Calculated properties

1. ordered In0.5Al1.5NSb (Cm): HSEsol calculated band gap 0.00 eV
2. ordered Mg0.25Cd0.25Zn0.5S (R3m): HSE06 calculated band gap 2.80 eV